Fe2 K2 Na4 O5 in P4_2/mnm; r²SCAN+U; ΔH_f -1.52 eV per atom